DFT results

crystal; case; method; remark; quadrupole coupling C_Q of ¹⁷O [MHz]; field-gradient asymmetry η
amorphous InGaZnO4; "O atom (bonded to 2 Ga and 1 Zn; 2.57 Å from the defect) at interstitial H (charge -1; as a hydroxyl; nearest metals Zn at 2.3 Å, Zn at 2.5 Å, Ga at 2.6 Å, Zn at 2.6 Å and Ga at 2.7 Å)"; DFT (r2SCAN); "such values missed their lab check; a learned potential made the glass; metals trap two of the electrons, and in HSE06 such forms are almost never as stable as charge +1"; 4.92; 0.48